First-principles data

1. Mn₂AsF (space group P6̄m2): DFT-r2SCAN enthalpy of formation -0.93 eV per atom
2. ThCdTl2 (space group P4/mmm): DFT-r2SCAN enthalpy of formation -0.22 eV per atom
3. LiMn₆Ga₂Sn₄ (space group P6/mmm): DFT-r2SCAN ρ 6.81 g/cc, signed distance to the hull of all other phases (positive above) 33 meV atom⁻¹, cohesive energy 3.17 eV per atom, density of states at the Fermi level 0.56 per eV per atom
4. Ag₂NiCoO₄ (space group P2/m): DFT-r2SCAN magnetic moment per atom 0.12 μB/atom
5. Mn4PdZn (space group P4/mmm): DFT-r2SCAN largest atom-resolved magnetic moment 3.87 μB, μ_0M_s 0.00 T, absolute spin polarisation at the Fermi level 0.0 %, E(lowest non-FM order) − E(FM) -252 meV per magnetic atom
6. LiAlTiO₄ (space group Imma): DFT-r2SCAN enthalpy of formation -3.09 eV per atom
7. LaSn2 (space group P6/mmm): DFT-PBE mean atomic volume 30.7 Å³/atom
8. double perovskite Sr₂YOsO₆: DFT-r2SCAN calculated direct gap E_g^dir 1.21 eV
9. BiRhO3 (space group Pnma): DFT-HSE06 calculated direct gap E_g^dir 1.98 eV
10. KSrRh₄As₄ (space group P4/mmm): DFT-r2SCAN magnetic moment per atom 0.00 μB/atom
11. Hf2O3(SeO3) (space group P21/c): DFT-HSE06 calculated energy band gap 5.04 eV
12. TiNiIn₂ (space group Cmcm): DFT-r2SCAN G 37 GPa, Young's modulus 100 GPa
13. MgMn₄CoNi₄ (space group P4/m): DFT-r2SCAN magnetic moment per atom 1.90 μB/atom
14. NaO3 (space group Imm2): DFT-PBEsol ρ 2.19 g/cc
15. Li₄Y₃Mg₂Si₅ (space group Immm): DFT-PBE enthalpy of formation -0.42 eV per atom
16. LaO(OH) (space group P2₁): DFT-r2SCAN ρ 5.37 g/cc, signed distance to the hull of all other phases (positive above) -29 meV atom⁻¹, cohesive energy 5.77 eV per atom; vs experiment: LaO(OH) (monoclinic, P21/m): density = 5360 kg/m³
17. LiPt (space group Fd-3m): DFT-PBE enthalpy of formation -0.41 eV per atom
18. FeBeSi (space group Fdd2): DFT-HSE06 calculated energy band gap 1.53 eV
19. BaSrInTaO6 (space group I-4): DFT-r2SCAN ρ 7.37 g/cc, signed distance to the hull of all other phases (positive above) 14 meV atom⁻¹, cohesive energy 6.09 eV per atom
20. Be4P2O5F8 (space group C2): DFT-PBE enthalpy of formation -2.82 eV per atom
21. Cs₂SrTa₂O₇ (space group I4/mmm): DFT-r2SCAN magnetic moment per atom 0.00 μB/atom
22. PtTl₂ (space group I4/mcm): the RPA on formation and cohesion (on PBEsol's orbitals) RPA-calculated E_form -0.09 eV per atom
23. Mo₃O₆(PO₄)₂ (space group C2): r²SCAN+U mean atomic volume 14.5 Å³/atom
24. Ba₂Cd (space group I4/mmm): DFT-PBE magnetic moment per atom 0.00 μB/atom